First-principles data

1. Pca2_1 ZrO2 (111) slab in vacuum (2 cation layers), polar axis c, bare: one-shot HSE06 on r2SCAN+rVV10 orbitals and geometries (remark: not checked against measurements; includes the effect of the field from its faces' net charge) excess energy per surface area (mean of both faces, relative to the crystal) 1.132 J/m², energy relative to the bulk monoclinic (P21/c) phase 870.5 meV per cation